Task: estimate the LDA result for MgZn2WO6 [R3].
Answer: electron effective mass 1.28 m₀

Task: estimate the r2SCAN result for Mg3Hg2ZnS6 [P3m1].
Answer: electron effective mass 0.19 m₀

Task: estimate the PBEsol result for cubic Ca₂ScTaO₆ [Fm-3m, No. 225].
Answer: electron effective mass 0.53 m₀

Task: estimate the PBEsol result for tetragonal BaCaW₂S₈ [I-4, No. 82].
Answer: electron effective mass 0.93 m₀

Task: estimate the rVV10 result for trigonal ZrSn₃S₃Se₅ [P3m1, No. 156].
Answer: electron effective mass 0.44 m₀

Task: estimate the BEEF-vdW result for CdHgSb4S8 [C2/m].
Answer: electron effective mass 0.34 m₀

Q: What does BEEF-vdW give for monoclinic Pb₂Sn₂HgSe₅ [Cm, No. 8] (remark: doubtful)?
A: The electron effective mass is 0.23 m₀.

Task: estimate the r2SCAN result for Rb4KH5 [R-3m] (remark: doubtful).
Answer: electron effective mass 0.50 m₀

Q: What does HSE06+D3(BJ) give for triclinic AuN₂Te [P-1, No. 2]?
A: The electron effective mass is 0.70 m₀.

Task: estimate the r2SCAN result for tetragonal Cd₂SiTe₄ [I-42m, No. 121].
Answer: electron effective mass 0.19 m₀

Task: estimate the GFN1-xTB (tight binding) result for monoclinic Ag₂HgCl₂Br₂ [C2, No. 5] (remark: doubtful: it relaxed to a cell whose proportions differ from the given one's by over 8%).
Answer: electron effective mass 0.66 m₀

Task: estimate the HSE06 result for monoclinic TlInBi₂O₈ [C2/m, No. 12].
Answer: electron effective mass 0.34 m₀